First-principles data

DFT-PBEsol run on nickel monoaluminide (space group Pm-3m), chlorine atoms randomly occupying nickel lattice sites, Ni-site fraction 24%, overall site fraction 11.8/100 (remark: the lattice partly rebuilt itself on relaxing; a cell changed shape, which a film might not allow) finished: RMS atomic displacement from lattice sites = 1.02 angstrom, largest principal strain against the perfect crystal at equal volume, in any cell, uncertain by up to 2 points = 20.9 %
r²SCAN+rVV10 run on Au_3 on F-terminated TiN(111), F filling every site of the next N layer, lowest total energy among the structures sampled, no cluster-surface reaction (remark: this method missed its lab check; rests on an intact structure that is metastable against reacting with the surface; an idealized termination) finished: energy per atom relative to the bulk metal = 2.18 eV, cohesive energy per atom of the adsorbed cluster, including its bonding to the surface, vs. free atoms (positive = bound) = 1.64 eV